Within PBE, the Ce_La defect in orthorhombic LaAlO3 (lanthanum aluminum oxide) (Imma) (12.5% Ce doping) is found to have a total magnetization of the cell of 1 Bohr magnetons.
The V_Sn^0 defect (site 2 of 2) in orthorhombic lead tin oxide PbSn3O8 (Cmmm) (24 atoms per supercell) was studied in r2SCAN, where its total magnetization of the cell equals 4 Bohr magnetons and its largest single-site spin moment (m_max) equals 0.589 Bohr magnetons.
Within PBEsol, a neutral Sc interstitial in ScYN2 (P4/mmm) (32-atom cell) (remark: doubtful) is found to have a total magnetization of the cell of 0.002 Bohr magnetons and a largest single-site spin moment (m_max) of 0.000 Bohr magnetons.
The Zn_Ga defect in a sheet of ordered In0.5Ga0.5Te (substituted fraction x = 1/9) was studied in HSE06@PBE (remark: doubtful), where its total magnetization of the cell equals 0.988 Bohr magnetons.
The Pd_Li defect in ferroelectric lithium metatantalate (R3c) (substituted fraction x = 1/8) was studied in rev-vdW-DF2, where its total magnetization of the cell equals 0.998 Bohr magnetons and its largest single-site spin moment (m_max) equals 0.728 Bohr magnetons.
Within PBEsol+D3(BJ), the Hg_Ga defect in trigonal ordered In0.75Ga0.25Se0.75S0.25 (P3m1) (substituted fraction x = 1/4) (remark: doubtful) is found to have a total magnetization of the cell of 0.164 Bohr magnetons and a largest single-site spin moment (m_max) of 0.007 Bohr magnetons.
The Si_P defect (next to 3 Al and 1 In) in monoclinic ordered In0.25Al0.75P0.5As0.5 (Pm) (+2.4% biaxial strain in the (001) plane ({0001} of the parent hexagonal lattice), 1 in 8 substituted) was studied in PBE (remark: doubtful: the moment doesn't fit the electron count, so bands are partly filled on this k-mesh), where its total magnetization of the cell equals 0.554 Bohr magnetons and its largest single-site spin moment (m_max) equals 0.060 Bohr magnetons.
Within HSE06, the Fe_Mo defect in hexagonal molybdenum niobium telluride MoNbTe4 (P-6m2) (substituted fraction x = 1/4) is found to have a total magnetization of the cell of 1.095 Bohr magnetons and a largest single-site spin moment (m_max) of 3.241 Bohr magnetons.
Within PBE+D3(BJ), N substituting for O (site 5 of 6) in MgSnO2 (Cm) (1 in 16) is found to have a total magnetization of the cell of 1 Bohr magnetons and a largest single-site spin moment (m_max) of 0.201 Bohr magnetons.
The Au_Zn defect in orthorhombic ordered Mg0.75Zn0.25O (Cmmm) (substituted fraction x = 1/4) was studied in PBEsol, where its total magnetization of the cell equals 0.998 Bohr magnetons and its largest single-site spin moment (m_max) equals 0.490 Bohr magnetons.
Within PBE0, the V_Ga^0 defect in trigonal ordered Ga0.5Al0.5P (P3m1) (36 atoms per supercell) (remark: doubtful) is found to have a total magnetization of the cell of 3 Bohr magnetons.
Within PBEsol, the Al_P^0 defect (site 3 of 3) in triclinic Ga5AlP3As3 (P1) (36 atoms per supercell) (remark: doubtful) is found to have a total magnetization of the cell of 0.153 Bohr magnetons and a largest single-site spin moment (m_max) of 0.014 Bohr magnetons.
Within RPBE, Sb substituting for S in wurtzite CdS (P63mc) (1 in 18) is found to have a total magnetization of the cell of 1 Bohr magnetons and a largest single-site spin moment (m_max) of 0.468 Bohr magnetons.
Within r2SCAN, the F_O defect (next to 3 Ca and 3 Sr) in trigonal strontium calcium oxide Sr2CaO3 (P-3m1) (in-plane biaxial strain of -2.4%, (0001) orientation (pseudocubic {111}), 1-in-12 substitution) (remark: doubtful) is found to have a total magnetization of the cell of 0.000 Bohr magnetons and a largest single-site spin moment (m_max) of 0.000 Bohr magnetons.
Within WC, the In_Cd defect (next to 1 Se and 3 Te) in rhombohedral ordered CdS0.2Se0.4Te0.4 (R3m) (6.67% In doping) (remark: doubtful) is found to have a total magnetization of the cell of 0.013 Bohr magnetons and a largest single-site spin moment (m_max) of 0.002 Bohr magnetons.
The V_Ba^0 defect in tetragonal BaZrO3 (barium zirconium oxide) (I4/mcm) (30 atoms per supercell) was studied in PBEsol (remark: doubtful), where its total magnetization of the cell equals 1.908 Bohr magnetons.
Within PBEsol, the As_Te defect (6-fold site) in a sheet of Sc2Te3 (scandium sesquitelluride) (8.33% As doping) (remark: doubtful: the moment doesn't fit the electron count, so bands are partly filled on this k-mesh) is found to have a total magnetization of the cell of 0.541 Bohr magnetons and a largest single-site spin moment (m_max) of 0.042 Bohr magnetons.
The V_Si^0 defect (site 2 of 2) in tetragonal ordered Ge0.5Si2.5N4 (I-4) (28 atoms per supercell) was studied in PBE, where its total magnetization of the cell equals 4 Bohr magnetons and its largest single-site spin moment (m_max) equals 0.411 Bohr magnetons.
Within PBEsol, a neutral Al vacancy (site 2 of 2) in rhombohedral Al4C3 (R-3m) (28-atom cell) (remark: doubtful) is found to have a total magnetization of the cell of 0.300 Bohr magnetons and a largest single-site spin moment (m_max) of 0.093 Bohr magnetons.
The Ge_Cr^0 defect in a sheet of ordered Ge0.5Si0.5CrSe3 (30 atoms per supercell) was studied in LDA (remark: doubtful: the moment doesn't fit the electron count, so bands are partly filled on this k-mesh), where its total magnetization of the cell equals 14.5 Bohr magnetons and its largest single-site spin moment (m_max) equals 3.375 Bohr magnetons.
Vanadium incorporated on the Sn sublattice (site 1 of 2) in trigonal ordered Sn0.75Ge0.25Se2 (P-3m1) (substituted fraction x = 1/9) was studied in optB88-vdW+U (remark: doubtful: the moment doesn't fit the electron count, so bands are partly filled on this k-mesh), where its total magnetization of the cell equals 1.788 Bohr magnetons and its largest single-site spin moment (m_max) equals 1.887 Bohr magnetons.
P substituting for S (site 2 of 3) in MgHg4S5 (I-4m2) (10% P) was studied in PBEsol (remark: doubtful), where its total magnetization of the cell equals 0.334 Bohr magnetons and its largest single-site spin moment (m_max) equals 0.069 Bohr magnetons.
Within LDA, the V_Ca^0 defect in tetragonal calcium zinc fluoride CaZnF4 (I41/a) (24 atoms per supercell) is found to have a total magnetization of the cell of 2 Bohr magnetons and a largest single-site spin moment (m_max) of 0.177 Bohr magnetons.
Within PBE, a neutral O vacancy (site 1 of 4) in AgFeMo2O8 (P2) (24-atom cell) (remark: not the ground state) is found to have a total magnetization of the cell of 8 Bohr magnetons and a largest single-site spin moment (m_max) of 3.353 Bohr magnetons.
Within PBEsol, the V_N^0 defect (site 1 of 8) in monoclinic ordered Si0.5Ge2.5N4 (Pm) (28 atoms per supercell) (remark: doubtful: the moment doesn't fit the electron count, so bands are partly filled on this k-mesh) is found to have a total magnetization of the cell of 0.705 Bohr magnetons and a largest single-site spin moment (m_max) of 0.126 Bohr magnetons.
The V_Al^0 defect (next to 1 As and 3 P) in monoclinic ordered AlP0.8As0.2 (Cm) (30 atoms per supercell) was studied in SCAN, where its total magnetization of the cell equals 3 Bohr magnetons and its largest single-site spin moment (m_max) equals 0.309 Bohr magnetons.
Within PBEsol, a neutral Mo-on-Cl antisite in Rb2MoAgCl6 (Fm-3m) (30-atom cell) (remark: doubtful) is found to have a total magnetization of the cell of 7.997 Bohr magnetons and a largest single-site spin moment (m_max) of 2.442 Bohr magnetons.
Within PBE, the V_F^0 defect (site 2 of 2) in trirutile-type lithium hexafluorotitanate (36 atoms per supercell) is found to have a total magnetization of the cell of 1 Bohr magnetons and a largest single-site spin moment (m_max) of 0.306 Bohr magnetons.
Within PBEsol, the Si_As defect in tetragonal calcium bismuth arsenide Ca4BiAs (I4mm) (substituted fraction x = 1/5) is found to have a total magnetization of the cell of 1.003 Bohr magnetons and a largest single-site spin moment (m_max) of 0.012 Bohr magnetons.
Cd substituting for Al in In2Ga3AlN6 (P3m1) (1 in 4) was studied in PBE (remark: doubtful: the moment doesn't fit the electron count, so bands are partly filled on this k-mesh), where its total magnetization of the cell equals 0.744 Bohr magnetons and its largest single-site spin moment (m_max) equals 0.088 Bohr magnetons.
The V_C^0 defect (site 2 of 5) in trigonal ordered Ge0.4Si0.6C (P3m1) (40 atoms per supercell) was studied in PBE (remark: doubtful: the moment doesn't fit the electron count, so bands are partly filled on this k-mesh), where its total magnetization of the cell equals 0.875 Bohr magnetons and its largest single-site spin moment (m_max) equals 0.131 Bohr magnetons.
N substituting for O (site 2 of 2) in In3GaO6 (R3) (1 in 24) was studied in PBE, where its total magnetization of the cell equals 1 Bohr magnetons and its largest single-site spin moment (m_max) equals 0.580 Bohr magnetons.